DFT results

clean MgO(100), surface Mg atom (bonded to 5 O; 2.2 Å below the adsorbate-free surface's top heavy atom) beside intact adsorbed Si2Cl6, surface concentration Γ = 0.71 nm⁻² by HSE06 ΔSCF on r²SCAN+rVV10 geometries (remark: its lab check passed, but had no case like this; a bond of the surface opens) -> Mg 2p3/2 chemical shift referenced to the substrate's own Mg 2p3/2 line 0.48 eV